formula; symmetry; case; functional; remark; result
aqueous cleavage of the Si-O bond of SiF3-OSO2OH (a cluster model of SiO2 in sulfuric acid) by water (helped by H3PO4); -; with 3 extra explicit water molecules and 1 M etchant, via an associative route; PBE0-D3(BJ)/SMD//B3LYP-D4; "this method missed its lab check; the change with temperature is unreliable; a lower path may exist"; log10 of the per-bond transition state theory rate in s⁻¹ at 80 °C in 1 M etchant 8.2
reaction HfI4(g) + 2 SiH3N(CH3)2(g) → HfSi2(s) + 2 CH3NCH2(g) + 4 H2(g) + 4 I(g); -; -; rev-vdW-DF2; this method missed its lab check, putting depositions too far uphill; "reaction energy (electronic) 10.31 eV; ΔG_rxn (200 °C, each gas at 1 bar) 6.18 eV; ΔG_rxn (300 °C, each gas at 1 bar) 5.41 eV; ΔG_rxn (400 °C, each gas at 1 bar) 4.64 eV"
Ga₂O₃ in the amorphous state; -; "O atom (neighbours Ga at 1.83 Å (which has 4 O), Ga at 1.94 Å (5 O), Ga at 2.09 Å (5 O); 1.63 Å from the defect) at an O vacancy (charge +2; the missing O was bonded to 3 Ga; nearest metals Ga at 1.9 Å, Ga at 1.9 Å, Ga at 2.0 Å, Ga at 3.1 Å and Ga at 3.2 Å)"; LAK ΔSCF on r2SCAN geometries; "not checked against measurements; a learned potential made the glass; without the cell's charged background, about 0.2 eV higher per unit of positive charge"; O 1s binding energy relative to the average for oxygen in the defect-free film 0.45 eV
ordered Ge₀.₂₅Si₀.₇₅; P4̄m2, tetragonal; cerium at the germanium position, ordered phase of the alloy; r2SCAN with HSE06 band edges; "a charge may not be stable; such peaks were too low in GaN; this method missed its lab check on levels"; peak emission energy Eem for hole capture at charge 0 (if radiative) 0.28 eV
reaction HI* → H* + I* on Ru(0001) precovered with 1.3 PhEt per nm²; -; 1.59 nm² cell, PhEt: ethylbenzene; harmonic transition-state theory on RPBE//rev-vdW-DF2; -; "200 °C forward rate constant, log10(k/s⁻¹) 10.6; 300 °C forward rate constant, log10(k/s⁻¹) 11.0; 400 °C forward rate constant, log10(k/s⁻¹) 11.3; log10 of the reverse reaction rate per site in s⁻¹ at unit coverages and 300 °C -7.3"
tetragonal (P42/nmc) Hf0.5Zr0.5O2 with Y on 12.5% of the cation sites and Mo on 6.25% of the cation sites; -; stress-free, one quasi-random Hf13Zr13Y4Mo2O64 cell; r2SCAN+rVV10; the tetragonal cell is distorted, and is tetragonal only on average; "ECN(Mo) 4.3; average first-shell bond length of Mo 1.822 angstrom; ECN(O) 3.2; average first-shell bond length of O 2.122 angstrom"
indium zinc oxide (amorphous, 1 In per 5 Zn); -; "In atom (neighbours O at 1.98, 2.05, 2.13 and 2.14 Å; nearest metal Zn at 3.18 Å), defect-free, melt-quenched sample 5"; r2SCAN meta-GGA; "not checked against measurements; a learned potential made the glass"; In 1s binding energy shift in the initial-state approximation, relative to the In mean in the pristine film 0.24 eV
θ-Al₂O₃; -; fluorine–hafnium complex (F_{O}–Hf_{Al}), lowest-energy configuration for each charge state; DD-r2SCAN; not checked against measurements; "ΔV_rel (q = -2, EF = EV) 17.1 Å³; relaxation volume for q = -2, EF at the CBM 2.6 Å³; strain derivative of the defect formation energy, dE_f/dε, for biaxial tension in the (001) plane, q = -2, EF at the VBM -314 meV/%; dE^f/dε under [100] uniaxial tension, charge state -2, EF = EV -129 meV/%"
beta-Si₃N₄; P6₃/m, hexagonal; hafnium–oxygen complex (Hf_{Si}–Oᵢ), charge -1, spin 1/2, about C1 symmetry, nucleus: Hf with 4 N at 1.99 to 2.08 Å and 1 O at 2.04 Å, part of the defect, 2.04 Å from the atom with the most spin; PBEsol on HSE06 geometries; this charge is never the stable one; ∫(ρ↑ − ρ↓) dV over the atom's Voronoi cell -0.005 electrons
P42/mnm SnO₂ containing 5.7×10²⁰ S atoms/cm³ in place of 1.04% of the O atoms; -; q = 0 dopants in a periodic supercell, undoped-host r2SCAN lattice parameters, site symmetry Cs, scalar-relativistic; LAK on r2SCAN geometries; "not checked against measurements; another form is close in energy, and other methods may prefer it"; "ΔE_VBM (doped minus undoped, host cores aligned) -0.054 eV; Bloch spectral weight of the VB edge 83 %; S character of the VBM 3.2 %; ΔEC on doping (host-core aligned) 0.056 eV; fraction of spectral weight preserved at the conduction band edge 99 %; percentage contribution of sulfur to the conduction band minimum (CBM) 0.7 %"
amorphous In-Ga-Zn oxide (In:Ga:Zn = 4:2:3); -; "Zn atom (bonded to 3 O and 1 H; to 4 O without the defect; 1.59 Å from the defect) at an O vacancy holding one H (charge -1; as H on metal; the missing O was bonded to 1 In, 1 Ga and 2 Zn; nearest metals Zn at 1.6 Å, Ga at 1.7 Å, Zn at 2.0 Å, In at 2.6 Å and Zn at 3.2 Å)"; LAK on r2SCAN geometries; "such values missed their lab check; a learned potential made the glass; it may ionize in a larger cell; metals trap two of the electrons, and in HSE06 such forms are almost never as stable as charge +1"; electric quadrupole interaction constant C_Q(⁶⁷Zn) 13.5 MHz
elementary step cyclo[C(CH₂CH₃)(SiH₂)CHCHCHCH]* → cyclo[C(CH₂CH₃)(SiH)CHCHCHCH]* + H* on the Co/Si-terminated CoSi₂(110) surface; -; -; r2SCAN+rVV10//rev-vdW-DF2; "the same calculation in rev-vdW-DF2 missed its lab check; no saddle was found on the path"; activation energy along the proposed path, from the adsorbed reactant 0.09 eV
MoBr₄* + Si* → MoBr₃* + SiBr* at the Si-terminated (110) facet of Mo₃Si with 17.7 Si per nm² already preadsorbed; -; simulation cell of 1.35 nm² in the surface plane; r2SCAN+rVV10//rev-vdW-DF2; "the same calculation in rev-vdW-DF2 missed its lab check on clean surfaces' barriers; the surface itself rearranges; an adsorbed state may be short-lived; the barrier may be too high, as the path starts above the reactants' lowest state; the search may have missed a lower arrangement of the layer; a lower path, on which other bonds change too, may exist; the barrier may be too low, as DFT didn't follow the whole path; DFT didn't follow the whole path"; reverse reaction barrier with respect to separately adsorbed products 2.69 eV
Ti₂N; P4₂/mnm, tetragonal; vacancy-assisted antimony migration, replacing titanium, with a titanium-site vacancy as its partner; r2SCAN meta-GGA; -; "Sb magnetic moment in the lowest-energy configuration 0 μB; defect-induced volume change upon relaxation, lowest-energy state 3.6 Å³; d_min(Sb-N) in the lowest-energy configuration 2.65 angstrom; d_min(Sb-Ti) in the lowest-energy configuration 2.75 angstrom"
the reaction Hf(CH3)* + H* → Hf* + CH4* on Hf/N-terminated HfN(100); -; -; RPBE//rev-vdW-DF2; this method puts whole depositions too far uphill; reaction energy for separately adsorbed reactants and products 0.78 eV
hydroxylated monoclinic HfO₂ (1̄11) facet with 2.3 terminal OH and 2.3 μ-OH groups per nm²; -; C atom (bonded to 3 H and C) of intact adsorbed HNEtMe, surface coverage 0.76 nm⁻²; r2SCAN ΔSCF on r2SCAN+rVV10 geometries; its lab check passed, but had no case like this; binding energy Eb of the carbon 1s level with respect to the vacuum level of the surface without adsorbates (calibrated to one measured line) 289.96 eV
4H-SiC; -; sulfur–nitrogen complex (S_{C}–Nᵢ), hexagonal C site, spin moment 1 μB in charge state 0 and 0 μB in charge state -1, metastable in charge state -1; HSE06 hybrid DFT; "one charge is never the lowest (negative U); one charge would lose its carrier to a band; such values missed their lab check"; "E(q = 0, Req of q = -1) − E(q = 0, Req of q = 0) 0.36 eV; mean number of phonons emitted (Huang–Rhys factor) on relaxing in charge state 0 from the charge -1 geometry 8.8; effective phonon energy at charge 0, 0/-1 configuration coordinate 34 meV; E(q = -1, Req of q = 0) − E(q = -1, Req of q = -1) 0.20 eV; mean number of phonons emitted (Huang–Rhys factor) on relaxing in charge state -1 from the charge 0 geometry 3.5; effective phonon energy at charge -1, 0/-1 configuration coordinate 39 meV"
elementary step *HF → *F + *H on Pt(111); -; -; harmonic transition-state theory on rev-vdW-DF2; this method missed its lab check on barriers; "200 °C forward rate constant, log10(k/s⁻¹) 3.5; 300 °C forward rate constant, log10(k/s⁻¹) 4.7; 400 °C forward rate constant, log10(k/s⁻¹) 5.6; log10 of the reverse reaction rate per site in s⁻¹ at unit coverages and 300 °C 10.3; log10 of the reaction probability per incident gas molecule at 300 °C -6.8"
(2×2)-O_fcc/Ir(111) at θ_O = 0.25; -; Co atom (bonded to 3 C and N, and to 2 Ir of the surface) of intact adsorbed Co(CO)3(NO), surface coverage 0.98 nm⁻²; RPBE ΔSCF on r2SCAN+rVV10 geometries; "its lab check passed, but had no case like this; partly dissociated, with a bond stretched by over 18%; its calibration, in a metal, may not carry over; at best metastable, as a reacted form is lower; less sure for a transition metal in a compound"; BE(Co 2p3/2) relative to the Fermi edge with single-line experimental calibration 779.47 eV
cation-deficient rocksalt ZnO with 8.33% Al and 4.17% compensating vacancies on the cation sublattice; -; zero external stress, random alloy modelled by one Zn₄₂Al₄O₄₈ SQS; r2SCAN+rVV10; -; "ECN(Zn) 5.8; average first-shell bond length of Zn 2.116 angstrom; ECN(Al) 5.9; average first-shell bond length of Al 1.937 angstrom; ECN(O) 5.5; average first-shell bond length of O 2.092 angstrom"
(100)-oriented CaO with a clean surface; -; reaction Ca* + 2 HCOOH(g) → Ca vacancy holding 2 H + Ca(HCOO)2(g) at a top Ca atom (originally bonded to 5 O), lateral cell area of 1.37 nm²; ωB97M-V//r2SCAN+rVV10; r2SCAN+rVV10 missed its lab check on which materials etch; overall ΔE per removed atom -0.13 eV
In-Ga-Zn oxide (amorphous, 1:1:4 metal atomic ratio); -; "O atom (bonded to 4 Zn; 3.11 Å from the defect) at an O vacancy with one H 3.4 Å away (charge -1; as H on metal; the missing O was bonded to 1 Ga and 2 Zn; the metals nearest to the vacant site are Zn at 1.6 Å, Zn at 1.7 Å, Zn at 2.1 Å, Zn at 2.2 Å and Zn at 3.3 Å)"; r2SCAN meta-GGA; "not checked against measurements; a learned potential made the glass; it may ionize in a larger cell; metals trap two of the electrons, and in HSE06 such forms are almost never as stable as charge +1; includes a lasting rearrangement of the glass; without the cell's charged background, about 0.2 eV higher per unit of positive charge; with the core hole its sign may differ"; "O 1s binding energy shift in the initial-state approximation, relative to the O mean in the pristine film 0.27 eV; defect-induced initial-state shift in the O 1s binding energy of the same atom -0.14 eV"
hydroxylated monoclinic ZrO2(-111), with 4.5 bridging OH per nm²; -; "P atom (in ClP; bonded to Cl, and to 2 O of the surface) of reacted PCl3 (split into ClP (on O) and 2 × Cl (on Zr)), coverage 0.75 per nm²"; HSE06 ΔSCF on r2SCAN+rVV10 geometries; "not checked against measurements; other products may be lower"; ΔBE(P 2p3/2) vs. gas-phase PCl₃ (reference P bonded to 3 Cl) -2.22 eV
short-circuited Rh(001)/PbZr₀.₅Ti₀.₅O₃(001)/Rh(001) capacitor with a tetragonal P4mm film; -; 17 cation planes thick, ending in (Zr,Ti)O2, ordered alloy, fcc Rh strained to fit the film, abrupt single-domain model, at the interface that the polarization points toward; r2SCAN+rVV10; "not checked against measurements; the electrode is strained by up to 6.0%"; "2D density of Ti(film)···Rh(electrode) close contacts 12.6 per nm²; minimum Ti(film)–Rh(electrode) interatomic distance d_min 2.65 angstrom; mean interfacial bond length between film Ti and electrode Rh 2.79 angstrom"